Calculated properties

Compound & Case & Method & Remark & Desorption energy of the volatile etch product [eV] \\
\hline
sixfold-coordinated site on the α-AlF$_{3}$ (01$\bar{1}$2) surface & reaction Al(acnac)* + 2 F* → Al vacancy + AlF2(acnac)(g) (acnac = 4-iminopent-2-en-2-olate) at a top Al atom (originally bonded to 6 F), surface unit cell of 1.92 nm² & ωB97M-V//r2SCAN+rVV10 & not checked against measurements & 5.56 \\
ScF$_{3}$(100) at its fivefold site & reaction Sc(NMe2)3* → Sc vacancy + Sc(NMe2)3(g) at a top Sc atom (originally bonded to 5 F), surface unit cell of 1.62 nm² & RPBE//r2SCAN+rVV10 & not checked against measurements; a state may be metastable; includes a rearrangement of the surface; the vacancy's form may be peculiar to r2SCAN+rVV10 & 2.96 \\
fluorinated α-Al$_{2}$O$_{3}$(0001) with 10.2 F/nm² & reaction Al(N2H4)* + 3 F* → Al vacancy + AlF3(N2H4)(g) at a top Al atom (originally bonded to 3 F and 3 O), 1.37 nm² supercell with the surface rebuilt & HSE06-D3(BJ)//r2SCAN+rVV10 & not checked against measurements; the surface has many rebuilt forms, and lower ones may exist & 5.43 \\
β-ZrF$_{4}$(100) + 1 ZrF$_{4}$ unit & reaction Zr(CF3COO)* + 3 F* → ZrF3(CF3COO)(g) at the added Zr atom (originally bonded to 6 F), surface unit cell of 1.54 nm² & RPBE//r2SCAN+rVV10 & not checked against measurements & 0.05 \\
(0001) facet of LaF$_{3}$ & reaction La(acnac)2* + F* → La vacancy + LaF(acnac)2(g) (acnac = 4-iminopent-2-en-2-olate) at a top La atom (originally bonded to 9 F), surface unit cell of 1.33 nm² & RPBE//r2SCAN+rVV10 & not checked against measurements; a state may be metastable & 1.01 \\
HfF4(-111) & reaction Hf(Me2amd)3* + F* → Hf vacancy + HfF(Me2amd)3(g) (Me2amd = N,N'-dimethylacetamidinate) at a top Hf atom (originally bonded to 6 F), 1.78 nm² cell & RPBE//r2SCAN+rVV10 & not checked against measurements; a state may be metastable & -0.34 \\
(110) facet of CuBr & reaction Cu(hfac)* → Cu vacancy + Cu(hfac)(g) at a top Cu atom (originally bonded to 3 Br), surface unit cell of 1.78 nm² & HSE06-D3(BJ)//r2SCAN+rVV10 & not checked against measurements; a state may be metastable; the whole slab distorted, so it may not be the real surface & 2.12 \\
(10$\bar{1}$0) facet of LaCl$_{3}$ & reaction LaI3* → La vacancy + LaI3(g) at a top La atom (originally bonded to 8 Cl), surface unit cell of 1.96 nm² & rev-vdW-DF2//r2SCAN+rVV10 & not checked against measurements; a state may be metastable & 4.54 \\